[rev-vdW-DF2] Mg3Pb4Se7 (space group C2/m, monoclinic), neutral H_i center, 42-atom simulation cell: theoretical maximum bandgap in the neighbourhood of the Fermi energy = 0.976 eV, theoretical energy of the lowest unoccupied state relative to the highest occupied state = 0.000 eV
[GW (G0W0@r2SCAN)] GaAlCl4 (space group P21/c), Se substituting for Cl (site 2 of 4), 1 in 16: theoretical maximum bandgap in the neighbourhood of the Fermi energy = 2.546 eV, theoretical energy of the lowest unoccupied state relative to the highest occupied state = 2.284 eV